DFT results

antimony oxysulfide (space group Cmc21), (100) surface, thickness t = 5.8 Å
functional: r2SCAN meta-GGA
remark: doubtful: the cells may differ in a second way, such as a distortion that only some of them made, so their differences needn't come from the stated change
ionization potential: 5.34 eV

Pb5Se2Te3 (space group I4/mmm), (100) surface, 4.5 Å film
functional: DFT (PBEsol)
ionization potential: 4.74 eV

SrSbS2I (space group P21/m), (010) surface, thickness t = 7.9 Å
functional: HSE06 hybrid DFT
ionization potential: 5.47 eV

RbBS3 (space group P21/c), (001) surface, thickness t = 8.4 Å
functional: HISS
ionization potential: 5.79 eV

ordered Mg0.5Cd0.25Hg0.25Se (space group P3m1), (11-20) surface, thickness t = 8.6 Å
functional: DFT-LDA
ionization potential: 6.02 eV

InRhO3 (space group Pnma), (001) surface, thickness t = 7.9 Å
functional: DFT (PBEsol)
ionization potential: 5.04 eV

AlPSiS (space group P3m1), two-dimensional (2D) nanosheet, 3 layers thick
functional: PBEsol+D3(BJ)
remark: doubtful
ionization potential: 5.96 eV

CuBiS2 (space group Fdd2), (100) surface, thickness t = 7.6 Å
functional: HISS
ionization potential: 5.00 eV